YIrPtGe$_2$ (space group P4/nmm) by r2SCAN meta-GGA → colour CIELAB (L*) 74, colour CIELAB (a*) 6, colour CIELAB (b*) 3, colour CIELAB (C*) 7
Nb5SnB2 (space group I4/mcm) by r2SCAN meta-GGA → colour CIELAB (L*) 77, colour CIELAB (a*) 2, colour CIELAB (b*) 4, colour CIELAB (C*) 4
Ba$_2$Ni (space group P4$_2$/mnm) by r2SCAN meta-GGA → colour CIELAB (L*) 79, colour CIELAB (a*) 1, colour CIELAB (b*) 3, colour CIELAB (C*) 3
RhPdAuBi (space group F-43m) by r2SCAN meta-GGA → colour CIELAB (L*) 77, colour CIELAB (a*) 0.00, colour CIELAB (b*) 4, colour CIELAB (C*) 4